Simulation summary

the study of a defect in DD-RSH-CAM (on r²SCAN+rVV10's structures) predicts that interstitial H in CsLi2PSe4 in I-42m has a DD-RSH-CAM donor level of Hi below the conduction band minimum of 1.11 eV, a defect acceptor ionization energy EA − EV from DD-RSH-CAM of 2.26 eV and a deepest defect level from the nearest band edge (DD-RSH-CAM) of 1.11 eV.